Calculated properties

Compound; Symmetry; Functional; Largest persistent d-electron local moment in the paramagnet [μB]; Largest instantaneous d-shell moment m_inst [μB]; Mass enhancement factor
NiCoLaAs2; P4/nmm; PBEsol+DMFT; 0.142; 1.385; 1.305